Computed values

PBEsol on r²SCAN+rVV10 geometries gives a free-standing (011) slab of monoclinic (P21/c) Hf₀.₅Zr₀.₅O₂ with 8 cation layers (Hf and Zr in alternate planes, with 1 × (3 O replaced by 2 N) on each face per 38 Å² cell) (remark: not checked against measurements) a surface energy σ (mean of both faces, relative to the crystal and free NH3 and H2O at 0 K) of 3.40 J/m2, a ΔE vs. bulk m-phase (P21/c) and free NH₃ and H₂O at 0 K of 996.7 meV per cation, a ΔE per 3 O → 2 N substitution (vs. bare film, NH₃ in, H₂O out, negative if favorable) of 4.316 eV and a vacuum-level difference ΔE_vac between the two sides (absolute value) of 0.04 eV.